Cl-terminated Ge(110), reaction H2(g) + Cl* → H* + HCl(g) (exchange with a surface group; the two bonds swap partners) at a surface Ge atom, surface supercell of 1.36 nm² / transition-state theory on r2SCAN+rVV10 (remark: not checked against measurements; a higher saddle may lie on the way; includes the strain of a crowded layer) / log10 of the number of barrier crossings per second per free site from the gas at 1 Torr, 300 °C -10.7 / log10 of the number of barrier crossings per second per free site from the gas at 1 Torr, 400 °C -8.5 / log10 of the number of barrier crossings per second per free site from the gas at 1 Torr, 500 °C -6.9
Si0.5Ge0.5(100)-(2×1), with one H on each dimer atom, etch step H2O2(g) → H2O (near the surface, with no covalent bond to it) + O (on its neighbour Si and a further Si), with the surface's Si-Si parted (the first reaction of H2O2 near the Ge-Si back bond of (*Si)2(*SiH)GeH), at a site where one Si atom starts bonded to Si at 2.35, Ge at 2.38, Ge at 2.40, Ge at 2.41 Å, 1.22 nm² cell / transition-state theory on RPBE//r2SCAN+rVV10 (remark: r2SCAN+rVV10 missed its lab check on barriers; another bond may react more easily; one random arrangement of the alloy) / common logarithm of the reaction frequency per free site in s⁻¹ at 25 °C, gas supplied at 1 Torr -12.0 / common logarithm of the reaction frequency per free site in s⁻¹ at 250 °C, gas supplied at 1 Torr -5.8 / common logarithm of the reaction frequency per free site in s⁻¹ at 600 °C, gas supplied at 1 Torr -2.3
α-cristobalite SiO2(101) surface with 4.9 single silanol groups/nm², reaction O-SiH2I* + NH2 → O-SiHI* + NH3 (hydrogen abstraction by a radical; following O-H* + SiH2I2 → O-SiH2I* + HI; the grafted Si is bonded to one O of the surface), simulation cell of area 1.63 nm² / transition-state theory on HSE06-D3(BJ)//r2SCAN+rVV10 with a CCSD(T) cluster correction (remark: not checked against measurements; depends by tenths of an eV on whether the radical is hydrogen-bonded; depends on whether the radical takes a hydrogen bond) / log10 of the number of barrier crossings per second per free site from the gas at 1 Torr and 200 °C 4.8 / log10 of the number of barrier crossings per second per free site from the gas at 1 Torr and 300 °C 4.4 / log10 of the number of barrier crossings per second per free site from the gas at 1 Torr and 400 °C 4.1 / log_10 k(100 °C) for barrier crossing by the adsorbed reactant (k in s⁻¹) 8.3 / log_10 k(200 °C) for barrier crossing by the adsorbed reactant (k in s⁻¹) 9.0 / log_10 k(300 °C) for barrier crossing by the adsorbed reactant (k in s⁻¹) 9.5
Si(111), with one H on each top Si atom, etch step (*Si)SiCl3 + H2O(g) → *SiH + SiCl3(OH)(g) (H2O breaking the last Si-Si back bond), 1.15 nm² cell / transition-state theory on rev-vdW-DF2//r2SCAN+rVV10 (remark: r2SCAN+rVV10 missed its lab check on barriers) / decadic logarithm of the barrier-crossing frequency per vacant site in s⁻¹ from the gas at 1 Torr and 25 °C -23.4 / decadic logarithm of the barrier-crossing frequency per vacant site in s⁻¹ from the gas at 1 Torr and 250 °C -12.3 / decadic logarithm of the barrier-crossing frequency per vacant site in s⁻¹ from the gas at 1 Torr and 600 °C -6.3 / log10 of the forward rate constant (s⁻¹) at 25 °C, starting from the adsorbed reactant -17.8 / log10 of the forward rate constant (s⁻¹) at 250 °C, starting from the adsorbed reactant -5.9
clean GaAs(111)B-2×2, reaction AsH3(g) → AsH2* + H* (dissociative adsorption) at two atoms of one trimer (bare As and bare As), 1.66 nm² cell / transition-state theory on rev-vdW-DF2//r2SCAN+rVV10 (remark: r2SCAN+rVV10 missed its lab check on barriers) / log10 of the number of barrier crossings per second per free site from the gas at 1 Torr, 400 °C -9.2 / log10 of the number of barrier crossings per second per free site from the gas at 1 Torr, 550 °C -6.9 / log10 of the number of barrier crossings per second per free site from the gas at 1 Torr, 700 °C -5.3 / base-10 logarithm of the rate constant (s⁻¹) at 400 °C, with the adsorbed state as the initial state -1.3 / base-10 logarithm of the rate constant (s⁻¹) at 550 °C, with the adsorbed state as the initial state 1.1
β-Si3N4(0001) (NH2: 6.0 nm⁻², NH: 6.0 nm⁻²), etch step (*N)2(*NH)Si(OCH3) + H2O(g) → (*N)2Si(OCH3)(OH)···*NH2 (H2O adding across the Si-N back bond (to *NH)), in-plane cell area of 1.50 nm² / transition-state theory on HSE06-D3(BJ)//r2SCAN+rVV10 with a ωB97M-V cluster correction (remark: r2SCAN+rVV10 missed its lab check on barriers) / decadic logarithm of the barrier-crossing frequency per vacant site in s⁻¹ from the gas at 1 Torr and 25 °C -24.7 / decadic logarithm of the barrier-crossing frequency per vacant site in s⁻¹ from the gas at 1 Torr and 250 °C -13.5 / decadic logarithm of the barrier-crossing frequency per vacant site in s⁻¹ from the gas at 1 Torr and 600 °C -7.4 / log10 of the forward rate constant (s⁻¹) at 25 °C, starting from the adsorbed reactant -21.5 / log10 of the forward rate constant (s⁻¹) at 250 °C, starting from the adsorbed reactant -7.4 / log10 of the forward rate constant (s⁻¹) at 600 °C, starting from the adsorbed reactant 0.1